Computed values

At the RPBE//r2SCAN+rVV10 level, the reaction O-SiHMe2* + H2O → O-SiMe2(OH)* + H2 (co-reactant's ligand exchange; following O-H* + SiH2Me2 → O-SiHMe2* + H2; the grafted Si is bonded to one O of the surface) on a-SiO2 with 4.1 OH/nm² (surface supercell of 1.45 nm²) (remark: r2SCAN+rVV10 missed its lab check on barriers; one patch of a glass that a learned potential made) shows an activation barrier from the adsorbed state of 1.79 eV, an energy of the transition state above the separated reactants of 1.54 eV and a backward barrier from the adsorbed products of 2.50 eV.